DFT results

LAK gives orthorhombic VNCl in No. 65 (at a pressure of 6 GPa) a magnetization M of 0.2 μ_B/atom.